First-principles data

We ran r²SCAN+rVV10 on H4 K1 Li1 N2 in Pnma and found that its 11 component of the elastic stiffness tensor in Voigt notation is 47.2 GPa, its 12 component of the elastic stiffness tensor in Voigt notation is 9.1 GPa, its 13 component of the elastic stiffness tensor in Voigt notation is 18.8 GPa, its 22 component of the elastic stiffness tensor in Voigt notation is 66.7 GPa, its 23 component of the elastic stiffness tensor in Voigt notation is 14.6 GPa and its 33 component of the elastic stiffness tensor in Voigt notation is 45.1 GPa.
We ran DFT (r2SCAN) on ordered CaGa$_{0.5}$Al$_{0.5}$ in Cmcm and found that its 11 component of the elastic stiffness tensor in Voigt notation is 102 GPa, its 12 component of the elastic stiffness tensor in Voigt notation is 17.7 GPa, its 13 component of the elastic stiffness tensor in Voigt notation is 10.3 GPa, its 22 component of the elastic stiffness tensor in Voigt notation is 94.9 GPa, its 23 component of the elastic stiffness tensor in Voigt notation is 35.1 GPa and its 33 component of the elastic stiffness tensor in Voigt notation is 82.3 GPa.
When Nb5 Ta2 in C2/m is calculated with DFT (r2SCAN), the 44 component of the elastic stiffness tensor in Voigt notation is 37.3 GPa, the 55 component of the elastic stiffness tensor in Voigt notation is 38.6 GPa, the 66 component of the elastic stiffness tensor in Voigt notation is 57.1 GPa, the 15 component of the elastic stiffness tensor in Voigt notation is -5.3 GPa, the 25 component of the elastic stiffness tensor in Voigt notation is -8.4 GPa and the 35 component of the elastic stiffness tensor in Voigt notation is 14.2 GPa.
When Er3 Nd1 S6 in P2$_1$/m is calculated with DFT (r2SCAN), the 46 component of the elastic stiffness tensor in Voigt notation is -0.3 GPa.
When Ca6 N1 P3 in R-3 is calculated with r²SCAN+rVV10, the 15 component of the elastic stiffness tensor in Voigt notation is 5.7 GPa.
We ran DFT (r2SCAN) on Y6InSe3S2 in C2/m and found that its 44 component of the elastic stiffness tensor in Voigt notation is 77.6 GPa, its 55 component of the elastic stiffness tensor in Voigt notation is 38.6 GPa, its 66 component of the elastic stiffness tensor in Voigt notation is 30.8 GPa, its 15 component of the elastic stiffness tensor in Voigt notation is 20.7 GPa, its 25 component of the elastic stiffness tensor in Voigt notation is -12.2 GPa and its 35 component of the elastic stiffness tensor in Voigt notation is -10.9 GPa.
We ran DFT (r2SCAN) on Y3Pd2Si4 in C2/m and found that its 46 component of the elastic stiffness tensor in Voigt notation is -1.0 GPa.
When Ir8 La3 Sr1 in R3m is calculated with DFT (r2SCAN), the 11 component of the elastic stiffness tensor in Voigt notation is 260 GPa, the 12 component of the elastic stiffness tensor in Voigt notation is 143 GPa, the 13 component of the elastic stiffness tensor in Voigt notation is 136 GPa, the 33 component of the elastic stiffness tensor in Voigt notation is 268 GPa, the 44 component of the elastic stiffness tensor in Voigt notation is 53.3 GPa and the 14 component of the elastic stiffness tensor in Voigt notation is -8.7 GPa.